formula & space group & theory & longitudinal sound velocity v$_{l}$ (polycrystalline) [km s⁻¹] & transverse elastic wave velocity in the polycrystal [km s⁻¹] & elastic Debye temperature θ$_{D}$ [K] \\
\hline
TiGeSi$_{2}$O$_{8}$ & Immm & PBEsol & 9.862 & 5.675 & 906.4 \\
RbVN$_{2}$ & Fd$\bar{3}$m & PBEsol & 6.404 & 3.076 & 397.1 \\
NbNiCo$_{4}$ & F$\bar{4}$3m & PET-OMat-S (machine-learned potential) & 5.665 & 2.910 & 423.4 \\
Sc$_{3}$SnO & Pm$\bar{3}$m & PET-OMAD-S (machine-learned potential) & 5.548 & 2.964 & 384.7 \\
Ta2Co3Ru3 & Fmmm & HSE06 & 6.007 & 3.297 & 465.0 \\
Sr2Pd3 & Immm & PBEsol & 3.837 & 1.935 & 228.4 \\
L12 TiNi$_{3}$ & - & PBEsol & 6.567 & 3.599 & 533.2 \\
MgZnCd$_{2}$Te$_{3}$Se & Cm & PBEsol & 3.505 & 1.729 & 184.7 \\
Nb2AuB2 & Cmmm & PBEsol & 6.119 & 3.445 & 492.3 \\
CdYAuGa & F$\bar{4}$3m & HSE06 & 3.483 & 1.639 & 200.1 \\
CoSnCl5F & P1 & PBEsol & 3.977 & 2.348 & 281.4 \\
Ca$_{4}$Ni & Pm$\bar{3}$m & PET-OMat-S (machine-learned potential) & 4.644 & 2.751 & 279.1 \\